Simulation summary

Co2Al2Se2S3 (C2) was studied in DFT-r2SCAN, where its formation energy equals -0.8 eV/atom.

Within HSEsol, BaTlAsO₄ (#62) is found to have a formation energy of -1.9 eV/atom.